Ru<sub>2</sub>GdP<sub>2</sub> (I4/mmm) by r2SCAN -> absorption cross section per unit volume of a small sphere in water from 400 to 700 nm 15 μm²/μm³, absorption cross section per unit volume of a small sphere in water from 700 to 1350 nm 5.8 μm²/μm³